According to r2SCAN+rVV10 on rev-vdW-DF2 geometries, an ordered monolayer of the phosphonic acid C11H25O4P (R-PO(OH)2 → RPO3H* + ½ H2, R = 11-hydroxyundecyl) on clean Ni(111) (3.85 molecules/nm², 1 per cell) (remark: not checked against measurements) has a per-molecule reaction energy ΔEr (from the uncoated surface and gaseous reactant, ΔEr < 0 favorable) of -2.83 eV and a work function of the bare surface of 5.00 eV.